crystal & symmetry & case & theory & result \\
\hline
InAlO3 & C2/m & (100) surface, 18.9 Å film & DFT-PBEsol & ionisation energy 6.7 eV \\
FeB-type TiSi (100) & Pnma & 13.1-Å-thick slab & PET-MAD-S 1.6 (machine-learned potential) & surface energy σ 2.7 J/m2 \\